According to r2SCAN+rVV10, the band of the N-C stretch of CH3 bonded to N (mixed with the N-C stretch of CH2 bonded to C and N; one mode per cell) at the reacting site after the step O-H* + (O)2Hf(NEtMe)2* → (O)3Hf(NEtMe)* + HNEtMe (earlier: Hf(NEtMe)4 binds at O-H and loses NEtMe as HNEtMe, then the grafted group loses NEtMe as HNEtMe to another O-H) on OH-terminated amorphous SiO₂ (4.1 OH nm⁻²) (computational cell 1.5 nm² in area) (remark: not checked against measurements; one small patch, and a learned potential made the glass; the product may have lower forms) has an IR band intensity per simulation cell (electric field along the surface normal) of 0.1 km/mol.